With PBEsol + Boltzmann transport with a constant mean free path, we obtain for ScCo2Si2 (I4/mmm) (r2SCAN structure) (remark: the same calculation in r2SCAN missed its lab check; a component's sign depends on the scattering that is assumed) an ordinary Hall coefficient R_0 at 295 K in a weak field parallel to a (negative for electron-like carriers) of 3.46 ×10⁻¹⁰ m³/C, a weak-field ordinary Hall constant at 295 K for a c-axis field (positive if hole-like) of -1.04 ×10⁻¹⁰ m³/C and an orientationally averaged weak-field ordinary Hall coefficient at 295 K of 1.96 ×10⁻¹⁰ m³/C.